DFT results

amorphous InGaZnO₄ generated with a cooling rate of 270 K/ps, Zn atom (bonded to 4 O at 1.94 to 2.02 Å), undefected host, quenched structure no. 6 by LAK on r2SCAN geometries (remark: such values missed their lab check; a learned potential made the glass; the sign means little, as η is near 1) -> ⁶⁷Zn C_Q -18.6 MHz